## Gd2(CN2)3 [C2/m]
r²SCAN results
volume: 13.2 Å³ per atom

## ThRhP [I4_1md, tetragonal]
r²SCAN results
volume: 19.9 Å³ per atom

## zinc-blende beryllium sulfide [F-43m, cubic]
r²SCAN results
volume: 14.4 Å³ per atom

## TiMo2CN2 [P6_3/mmc, hexagonal]
r²SCAN results
volume: 10.0 Å³ per atom